First-principles data

Compound	Space group	Case	Method	Energy of formation [eV per atom]
AlBSb2	P-4m2, tetragonal	-	r2SCAN	0.2
Ti2MoWSe2S2	P3m1, trigonal	1/1 superlattice	PET-OMAD-S (machine-learned potential)	-0.8
lithium aluminum disulfide	P3m1, trigonal	-	PBE	-1.1
AgCu2In	P4/mmm, tetragonal	-	r2SCAN	0.0